{"compound": "dehydrated amorphous SiO2 with 1.4 free OH groups per nm² and strained, exposed Si atoms", "system": "reaction [C4H9S]* + Hf(NMe2)4 → NMe2* + [C4H9S]Hf(NMe2)3 (Hf(NMe2)4 = tetrakis(dimethylamido)hafnium) at a full inhibitor layer of butanethiol (bound by BuSH → C4H9S* + H*; 0.7 per nm²), 1.45 nm² cell", "method": "ωB97M-V//r2SCAN+rVV10", "remark": "not checked against measurements; one patch of a glass that a learned potential made; the separated products may be too high; the slab has a lower form", "overall reaction energy, separated reactants to separated products [eV]": -0.26}
{"compound": "bare α-Al2O3(0001)", "system": "F atom (bonded to C, and to Al of the surface) of intact adsorbed CHF3, coverage 0.73 per nm²", "method": "PBEsol ΔSCF on r2SCAN+rVV10 geometries", "remark": "its lab check passed, but had no case like this", "BE(F 1s) relative to E_vac of the surface prior to adsorption (single-line experimental calibration) [eV]": 694.05}
{"compound": "reactant complex (RC) for the abstraction WF6(g) + SiH3(g) → WF5(g) + SiH3F(g)", "system": "doublet", "method": "ωB97X-D3(BJ)", "d(W–F) for the bond broken by the reaction [Å]": 1.84, "MBO(W–F) for the bond broken during the reaction": 1.07, "r_Si–F (bond formed during the reaction) [Å]": 3.31, "Mayer bond order of the Si–F bond formed in the reaction": 0.00}
{"compound": "Si dangling bond back-bonded to two N and one O near the Si4O5N2/Si(001) interface", "system": "1.9 Å into the amorphous Si4O5N2 from interface 1, total charge +1, reaction: Si-H + H on an anion → bare Si + H2", "method": "HSE06 hybrid DFT", "remark": "one path at one site in one model; the bonds that change differ from those named; not checked against measurements", "E_TS − E_FS [eV]": 1.12}
{"compound": "zincblende SiGe", "system": "complex formed by a vacancy on the silicon sublattice and a hydrogen interstitial defect, an ordered alloy, in its lowest form at each charge", "method": "HSE06 hybrid DFT", "remark": "it may have changed its form; a charge isn't stable at this strain; not checked against measurements", "change in defect formation energy at -2% biaxial strain in the (001) plane, most favorable orientation, charge state +1, Fermi level at the VBM [meV]": -211}
{"compound": "trigonal YOF", "system": "substitutional zinc on the yttrium site", "method": "HSE06 hybrid DFT", "remark": "the host's gap may be too narrow; not checked against measurements", "(+/-) transition level above the valence band [eV]": 1.55, "(+/-) transition level below the conduction band [eV]": 5.08}
{"compound": "a single Ru adatom on bare NiAl(110)", "method": "r2SCAN+rVV10", "remark": "this method missed its lab check on barriers", "lowest hopping diffusion barrier [eV]": 0.632}
{"compound": "monoclinic HfO2", "space_group": "P2_1/c", "system": "complex formed by substitutional nitrogen on the oxygen site and a vacancy on the oxygen sublattice, in the lowest form on its migration path", "method": "DFT (PBEsol)", "remark": "a rival form or path lies close; not checked against measurements", "relaxation volume for q = +1, E_F at the VBM [Å^3]": 0.4, "ΔV_rel (q = +1, E_F = E_C) [Å^3]": 1.9}
{"compound": "interstitial H near the interface of SiO2 on the polar faces of 4H-SiC", "system": "2.0 Å into the amorphous SiO2 from interface 2, the C face, (000-1), of 4H-SiC against SiO2, bonded to 1 O at charge +1, bonded to 1 C at charge -1", "method": "HSE06 hybrid DFT", "remark": "one site in one model", "total spin moment in charge state +1 [μ_B]": 0.00, "shortest bond length of the H atom, to O, charge state +1 [Å]": 1.017, "IAO atomic charge of H for the defect in charge state +1 [e]": 0.39}
{"compound": "rutile SnO2", "system": "substitutional gallium on the tin site, charge 0, spin 1/2, about C2v symmetry, nucleus: Sn with 6 O at 2.05 to 2.09 Å, 4.75 Å from the atom with the most spin", "method": "HSE06 hybrid DFT", "remark": "the isotropic part lacks core polarization", "isotropic ¹¹⁹Sn hyperfine coupling constant A_iso [MHz]": 11.7, "¹¹⁹Sn dipolar hyperfine coupling T (A∥ = a_iso + 2T) [MHz]": 0.44}
{"compound": "W(110) (clean surface)", "system": "reaction HfCp(OMe)3 → Hf(C5H5)(OMe)2* + OMe* (HfCp(OMe)3 = (cyclopentadienyl)trimethoxohafnium) at a full inhibitor layer of acetylacetone (enol) (bound by Hacac → C5H7O2* + ½ H2; 2.7 per nm²), 1.48 nm² cell", "method": "r2SCAN+rVV10", "partial charge of the reacting W atom at the transition state from Bader analysis [e]": 0.36, "partial charge of the reacting Hf atom at the transition state from Bader analysis [e]": 2.54, "partial charge of the reacting O atom at the transition state from Bader analysis [e]": -1.20}
{"compound": "bare MgO(100)", "system": "O atom (bonded to C, and to Mg of the surface; accepting an H bond from O) of intact adsorbed acetylacetone (enol), coverage 0.71 per nm²", "method": "r2SCAN on r2SCAN+rVV10 geometries", "remark": "at best metastable, as a reacted form is lower", "Bader effective charge of oxygen in the ground state [e]": -1.24}